amorphous InGaZnO4 (cooled at 3 K/ps), Ga atom (with a share of the trapped electrons; neighbours O at 1.86, 1.98 and 2.09 Å; nearest metal Zn at 2.53 Å; 1.61 Å from the defect) at an O vacancy (charge 0; the missing O was bonded to 2 Ga and 1 Zn; nearest metals Zn at 1.4 Å, Ga at 1.6 Å, Ga at 2.6 Å, Ga at 3.2 Å and Zn at 3.5 Å) by LAK on r2SCAN geometries (remark: such values missed their lab check; a learned potential made the glass) -> C_Q(⁷¹Ga) -30.9 MHz, asymmetry parameter of the nuclear quadrupole interaction 0.81
amorphous SiO2 with 4.1 OH per nm², reaction O-H* + AlMe2(OiPr) → O-AlMe(OiPr)* + CH4 (first ligand exchange), 1.45 nm² cell by r2SCAN+rVV10 (remark: not checked against measurements; one patch of a glass that a learned potential made; the reference surface relaxed to a lower form) -> ΔE_ads before reaction (negative if bound) -1.82 eV, energy change on going from the separated reactants to the separated products -3.20 eV, energy of reaction from isolated reactants to adsorbed products, before any product desorbs -2.42 eV
CsCl-type ruthenium aluminide, gold dopant on a ruthenium site by GGA-PBEsol (remark: not checked against measurements) -> elastic dipole P, with Pij = P δij (positive for expansion of the host) 4.3 eV
β-silicon nitride, vanadium dopant on a silicon site, μ_tot(q = 0) = 1 μB, μ_tot(q = -1) = 2 μB by HSE (remark: such values missed their lab check) -> emission FWHM at 0 K for electron capture in charge state 0 0.61 eV, 0 K emission peak width (FWHM) for capture of a VBM hole by the -1 charge state 0.60 eV
CrB-type vanadium monoboride by HSE (remark: not checked against measurements) -> specific Sharvin conductance, (001) plane 0.564 ×10¹⁵ S/m², specific Sharvin conductance, (100) plane 0.432 ×10¹⁵ S/m², specific Sharvin conductance, (010) plane 0.547 ×10¹⁵ S/m², specific Sharvin conductance, (110) plane 0.448 ×10¹⁵ S/m², specific Sharvin conductance, (101) plane 0.504 ×10¹⁵ S/m², specific Sharvin conductance, (011) plane 0.564 ×10¹⁵ S/m²
monoclinic ZrO2 [P21/c], interstitial H next to interstitial O, in its lowest form at each charge by DD-r2SCAN (remark: not checked against measurements) -> P_min (q = +1, EF at VBM), lowest principal value of the elastic dipole tensor Pij (P > 0 for expansion) 0.5 eV, median eigenvalue of Pij for q = +1 and EF = Ev (positive = lattice expansion) 3.9 eV, highest principal component of the elastic dipole tensor, P_max (charge state +1, Fermi level at the valence band maximum, positive for expansion of the host) 8.7 eV
reaction Hdmpd* → dmpd* + H* on Ru(10-15), Hdmpd: 2,4-dimethyl-1,3-pentadiene, dmpd: 2,4-dimethylpentadienyl by harmonic transition-state theory on r2SCAN+rVV10//rev-vdW-DF2 (remark: the same calculation in rev-vdW-DF2 missed its lab check on barriers) -> 200 °C forward rate constant, log10(k/s⁻¹) 12.2, 300 °C forward rate constant, log10(k/s⁻¹) 12.3, 400 °C forward rate constant, log10(k/s⁻¹) 12.3, log10 kb (s⁻¹ per site, unit coverages) at 300 °C 4.9, log10 γ at 300 °C, γ = reaction probability per gas-surface collision 0.0
amorphous HfO2 with 6.7×10¹⁴ OH/cm², reaction O-H* + HfCl4 → O-HfCl3* + HCl at a full inhibitor layer of acetic acid (bound by AcOH + OH* → C2H3O2* + H2O; 6.7 per nm²), less one molecule per cell,, 1.19 nm² supercell, gas pressure 10 Pa by transition-state theory on HSE06-D3(BJ)//r2SCAN+rVV10 (remark: not checked against measurements; from a constrained structure, not a true saddle; one patch of a glass that a learned potential made; with estimated vibrations) -> log10(net TOF / s⁻¹) at 150 °C, without competing reactions -7.9, log10(net TOF / s⁻¹) at 250 °C, without competing reactions -3.9, log10(net TOF / s⁻¹) at 350 °C, without competing reactions -1.4
gas-phase dissociative ionization e⁻ + InMe(SH) → InMe⁺ + SH + 2 e⁻ by r2SCAN-D4//ωB97X-D3(BJ) (remark: not checked against measurements) -> Eth (thermochemical, 0 K) 9.24 eV
TaN [P-6m2], Si migration by the interstitial mechanism by RPBE on r2SCAN geometries (remark: not checked against measurements) -> migration barrier within the (001) plane 2.73 eV, Em (3D), upper bound 4.50 eV, E_sol of Si at the highest saddle point (μ_Si = E_bulk) 10.90 eV, energy of the true interstitial relative to the lowest-energy configuration, in which it occupies a host site 1.59 eV, migration barrier for purely interstitial diffusion, without occupying a host lattice site 1.14 eV
sublimation Zr2(C8H14NO2)2(OiPr)6(s) → Zr2(C8H14NO2)2(OiPr)6(g) (C8H14NO2 has SMILES COCCN=C(C)C=C(C)[O-]), molecular crystal, space group P-1, Z = 1 in the primitive cell by r2SCAN-D4//rev-vdW-DF2 (remark: the same calculation in rev-vdW-DF2 missed its lab check on differences between like compounds) -> sublimation energy at 0 K without ZPE 168.3 kJ mol⁻¹, sublimation enthalpy at 298 K, estimated as the static lattice energy magnitude minus 2RT 163.3 kJ mol⁻¹, dispersion component (D4) of the static energy of sublimation 126.6 kJ mol⁻¹
dissociative electron attachment to gas-phase GaClI yielding GaI⁻ + Cl by B2GP-PLYP-D3(BJ)//ωB97X-D3(BJ) (remark: not checked against measurements) -> Eth (thermochemical, 0 K) 1.72 eV
amorphous phase of In-Ga-Zn-O with 1:2:1 cation stoichiometry, In atom (bonded to 5 O; 3.81 Å from the defect) at an O vacancy (charge +2; the missing O was bonded to 2 Ga and 1 Zn; nearest metals Zn at 2.2 Å, Ga at 2.3 Å, Ga at 2.3 Å, Ga at 3.0 Å and Ga at 3.2 Å) by HSE06 on r2SCAN geometries (remark: such values missed their lab check, which had only other elements; a learned potential made the glass; the sign means little, as η is near 1) -> ¹¹⁵In nuclear quadrupole coupling constant (C_Q) -281 MHz
gaseous HfI2⁺, doublet, cation of: hafnium diiodide by ωB97X-D3(BJ) -> center-to-ligand Hf-I separation 2.559 Å, iodine–hafnium–iodine angle 113 °
uncovered (111) face of copper, band of the rock of CH3 bonded to C (mixed with the C-C stretch of CH3 bonded to C; one mode per cell) at the reacting site after the step EtSH → SEt* + H* (EtSH dissociates at a bond to H), A_cell = 0.9 nm² by r2SCAN+rVV10 (remark: such values missed their lab check in r2SCAN+rVV10; the product may have lower forms) -> harmonic wavenumber 971 1/cm, ω_harm (D in place of H) 754 1/cm
trigonal Cu2Al3 [P-3m1] by GGA-PBEsol -> unit-cell edge length a 4.0974 Å, c lattice constant 4.9839 Å; vs experiment: a = 4.106, c = 5.094 Å (τ3)
bond-breaking step that turns adsorbed CH3CH(CH3)CH3 into adsorbed CH3C(CH3)CH3 plus hydrogen adatom on N/Ti-terminated TiN(100) by RPBE//rev-vdW-DF2 (remark: not checked against measurements) -> reaction energy relative to isolated adsorbed species, without coadsorbate interactions 1.42 eV
the reaction Ti(CH3CH(CH2)CH3)Cl3* → Ti(CH3C(CH2)CH3)Cl3* + H* on Al-terminated γ-TiAl(110) by rev-vdW-DF2 (remark: further bonds break past the saddle) -> r(C···H) of the scissile bond in the transition structure 1.49 Å, TS imaginary mode frequency with a frozen slab (absolute value) 490 1/cm, transition-state net Bader charge of the adsorbate -1.49 e, E_ZPE(TS) − E_ZPE(IS) -0.13 eV
TiN(001)/a-Al2O3/TiN(001) MIM structure with 5.2 added oxygen atoms per nm², O atom (bonded to 3 Al at 1.91 to 2.00 Å and 1 Ti at 2.04 Å; 2.0 Å into the amorphous Al2O3 from the electrode's outer plane) in a stack by r²SCAN (remark: one small model of the interface; the stack has a lower, rebuilt form) -> net atomic charge of O from Bader analysis of the ground state -1.60 e, increase in electron population on the core-hole atom from states within about 1 eV of the Fermi energy 0.00
clean (110) facet of W, inhibitor layer of 1-octanethiol (bound by OctSH → C8H17S* + ½ H2), slab cell with a surface area of 1.48 nm² by r2SCAN+rVV10 (remark: this method missed its lab check on layers' densities and losses) -> incremental reaction energy per molecule from 0 to 0.7 molecules per nm² -3.28 eV, incremental reaction energy per molecule from 0.7 to 1.3 molecules per nm² -3.37 eV, incremental reaction energy per molecule from 1.3 to 2 molecules per nm² -3.02 eV, incremental reaction energy per molecule from 2 to 2.7 molecules per nm² -2.83 eV, incremental reaction energy per molecule from 2.7 to 3.4 molecules per nm² -2.77 eV, incremental reaction energy per molecule from 3.4 to 4 molecules per nm² -3.53 eV
4H-SiC(0001) with an overlayer of Al2O3, O atom (bonded to 3 Al at 1.78 to 1.81 Å; 1.7 Å into the amorphous Al2O3 from the interface at the C face (000-1) of 4H-SiC) in a stack by r2SCAN ΔSCF on HSE06 geometries (remark: atoms' shifts narrowly missed their lab check; one small model of the interface) -> core-level shift (CLS) of O 1s from its mean binding energy at interior sites of the amorphous Al2O3 0.25 eV
V_O in a-In-Ga-Zn-O (In:Ga:Zn = 4:1:1), 174-atom supercell, sample 5 by HSE06 (relaxed in HSE06) + transition-state theory with r2SCAN prefactors (remark: a learned potential made the glass; not checked against measurements; the highest saddle's energy is only estimated; a lower path may be missing) -> Arrhenius Ea of defect diffusivity D, charge +2, 100–400 °C 1.63 eV, log10 of the diffusion prefactor in cm²/s (charge +2, 100 to 400 °C) -0.2
BPSG oxide with atomic ratios B/Si = 3/14 and P/Si = 2/14 (simulation cell Si28B6P4O75), one HF molecule, guest in the most stable position of one cell, its centre 2.1 Å from the nearest atom of the empty glass, nearest guest–host pair H–O at 1.39 Å by rev-vdW-DF2 on r2SCAN+rVV10 geometries (remark: not checked against measurements; the glass is a bond-switching model; for the intact gas, which may also react with the glass) -> E_sol (vs. free gas, < 0 if bound) -0.54 eV
2-atom Ru cluster on Cl-covered Si(100)-(2×1), each dimer atom bearing one Cl, lowest energy found, reactions with the surface allowed by rev-vdW-DF2 (remark: the same calculation in r2SCAN+rVV10 missed its lab check; an atom lies within the surface; may include a change of the surface itself; includes the cost of raising sunken adatoms to the surface; it reacts with the surface, and a lower structure may well be missing) -> energy gain per atom on clustering of isolated adatoms (positive if clustering is favourable) 0.68 eV
BH_ads → B_ads + H_ads on the (211) surface of iridium by harmonic transition-state theory on optB88-vdW//rev-vdW-DF2 (remark: the same calculation in rev-vdW-DF2 missed its lab check on barriers; the saddle is mainly another motion than the bond's breaking) -> 200 °C forward rate constant, log10(k/s⁻¹) 10.5, 300 °C forward rate constant, log10(k/s⁻¹) 10.9, 400 °C forward rate constant, log10(k/s⁻¹) 11.3, log10 kb (s⁻¹ per site, unit coverages) at 300 °C 7.6
the aqueous cleavage of the Si-O bond of SiF3-OSi(OH)F2 (a cluster model of SiO2) by OH⁻, 3 further explicit waters, etchant at 1 mol/L, associative path by r2SCAN-D4/SMD//B3LYP-D4 (remark: this method missed its lab check) -> Gibbs energy of the fourth transition state relative to the separated reactants (Si-O breaks and 3 H transfers, 25 °C) -47.6 kJ/mol, relative Gibbs energy of the post-reaction complex (25 °C, separated reactants as zero) -92.7 kJ mol⁻¹
ScBr3 [R-3] by rev-vdW-DF2 (remark: has imaginary modes; on a k-mesh that can miss the band edges) -> calculated Eg 2.85 eV; vs experiment: optical gap 3.5 eV (p to d band edge, approximate, optical absorption)
TMIn precursor adsorbed on a bare (10-10)-oriented AlN substrate, adsorbed without dissociation, 1.08/nm² by HSE06-D3//r2SCAN+rVV10 (remark: not checked against measurements; partly dissociated, with a bond stretched by over 18%; at best metastable, as a reacted form is lower in r2SCAN+rVV10) -> adsorbate binding energy Eb (more negative = stronger binding) -2.71 eV
HfSi2 [Cmcm], randomly placed Si atoms on Hf sites, 5.9 per 100 lattice sites, or 18% of the Hf sites by GGA-PBEsol (remark: many defects may have changed form on relaxing) -> typical nearest-neighbour Hf–Hf separation 3.50 Å, typical separation of Hf from its nearest Si neighbour 2.66 Å, typical nearest-neighbour Si–Si separation 2.42 Å
bare NiSi(010), in the setting Pnma, whose b is the shortest axis, Si atom (in C3H9Si; bonded to 3 C, and to Si of the surface) of reacted SiMe3F (split into C3H9Si (on Si) and F (on Si)), coverage 0.89 per nm² by r2SCAN ΔSCF on r2SCAN+rVV10 geometries (remark: not checked against measurements; the thin slab distorts; the surface is metastable, as it has a lower form; other products may be lower) -> core-level Si 2p3/2 binding-energy shift (relative to Si bonded to F and 3 C in gaseous SiMe3F, after adding the adsorbate-free surface's work function) -2.88 eV, initial-state part of the Si 2p3/2 shift (relative to Si bonded to F and 3 C in gaseous SiMe3F, after adding the adsorbate-free surface's work function) -0.11 eV, final-state (screening) part of the Si 2p3/2 shift (relative to Si bonded to F and 3 C in gaseous SiMe3F, after adding the adsorbate-free surface's work function) -2.77 eV
N2 adsorbed on Al-terminated Al3Ti(110) by rev-vdW-DF2 (remark: this method missed its lab check) -> adsorption energy ΔE_ads (exothermic negative) -0.74 eV, ΔE_form (ref. NH3(g) and H2(g)) 0.95 eV
amorphous SiO2 capped with amorphous Al2O3, Al atom (bonded to 4 O at 1.75 to 1.85 Å; 3.6 Å from the defect's centre; 1.5 Å into the amorphous Al2O3 from the interface) at interstitial H (charge +1; 4.0 Å into the amorphous Al2O3 from the interface) in a stack by HSE06 ΔSCF (remark: atoms' shifts narrowly missed their lab check; one small model of the interface; the frozen core made Al's shifts 12% off in test molecules) -> Al 2p binding energy shift with respect to the same atom without the defect 0.54 eV